Computed values

Compound	System	Functional	Remark	Result
oxygen vacancy in amorphous In–Ga–Zn–O (In:Ga:Zn = 3:1:1)	168-atom supercell, sample 3	HISS + transition-state theory with r2SCAN prefactors	a learned potential made the glass; not checked against measurements	log D_0 (base 10, D_0 in cm²/s) from the Arrhenius relation D = D_0 exp(-E_a/kT), q = +2, 100 to 400 °C -0.3
interstitial H in amorphous InGaZnO4 of low density (4.75 g/cm³)	168-atom sample no. 5	HISS + transition-state theory with r2SCAN prefactors	a learned potential made the glass; the activation energy is too high, to judge by measurements	log D_0 (base 10, D_0 in cm²/s) from the Arrhenius relation D = D_0 exp(-E_a/kT), q = +1, 100 to 400 °C -0.7